Calculated properties

TiV$_{3}$(1 0 0) surface (No. 129), 6.0-Å-thick slab / r²SCAN / average nearest-neighbour interatomic distance 2.505 angstrom / film thickness (nucleus to nucleus) 4.518 angstrom / smallest interatomic separation 2.390 angstrom
PdNiIn$_{3}$(11-20) surface (No. 164), 8.9-Å-thick slab / r²SCAN / average nearest-neighbour interatomic distance 2.645 angstrom / film thickness (nucleus to nucleus) 7.189 angstrom / smallest interatomic separation 2.574 angstrom
Ir2CoGe4, (110) film, about 10 Å thick (on the ordered crystal's own axes), with Si for the outermost Ge / PBEsol / average nearest-neighbour interatomic distance 2.299 angstrom / distance between the outermost atomic planes 8.602 angstrom / nearest-neighbour distance from a substitution site to the rest of the slab 2.187 angstrom
ScSb(11-20) surface (No. 194), 8.2-Å-thick slab / r²SCAN / average nearest-neighbour interatomic distance 2.849 angstrom / film thickness (nucleus to nucleus) 6.621 angstrom / smallest interatomic separation 2.822 angstrom
Hf$_{2}$Mn$_{3}$Ga(10-10) surface (No. 194), 8.5-Å-thick slab / r²SCAN / average nearest-neighbour interatomic distance 2.607 angstrom / film thickness (nucleus to nucleus) 8.029 angstrom / smallest interatomic separation 2.370 angstrom
HfTaS2Se2 (Cm), two-dimensional crystal, thickness of 2 layers / r2SCAN+D3(BJ) / average nearest-neighbour interatomic distance 2.526 angstrom / distance between the outermost atomic planes 9.173 angstrom / mean interlayer distance 6.074 angstrom
Zr$_{5}$S$_{2}$(0 0 1) surface (No. 15), 9.6-Å-thick slab / r²SCAN / average nearest-neighbour interatomic distance 2.603 angstrom / film thickness (nucleus to nucleus) 8.465 angstrom / smallest interatomic separation 2.527 angstrom
Cs$_{2}$NaVO$_{4}$(0 1 0) surface (No. 11), 15.3-Å-thick slab / r²SCAN / average nearest-neighbour interatomic distance 2.110 angstrom / film thickness (nucleus to nucleus) 14.48 angstrom / smallest interatomic separation 1.689 angstrom